NiTe (R-3m), uniaxial [1-100] strain of -1% by r2SCAN+D3(BJ) → lowest zone-center optical phonon frequency (negative if imaginary) 82.12 cm⁻¹